Calculated properties

[LAK ΔSCF on r2SCAN geometries] monoclinic ZrO2(010) between TiN(001) electrodes with 5.5 more O per nm², Zr atom (bonded to 6 O at 2.04 to 2.26 Å and 1 F at 2.21 Å; bonded to the added F; 3.4 Å into the monoclinic ZrO2(010) from the electrode's outer plane) at interstitial F (2.1 Å into the monoclinic ZrO2(010) from the electrode's outer plane) in a stack (remark: atoms' shifts narrowly missed their lab check; one small model of the interface; includes a wider rearrangement of the stack; a final state screened by an electron from the metal, up to 1 eV under the poorly screened one; the oxide's binding energies are probably too high): difference of the Zr 3d binding energy from that of gaseous ZrF4 (the solid's counted from the Fermi level, and the gas's from the vacuum level) = -9.08 eV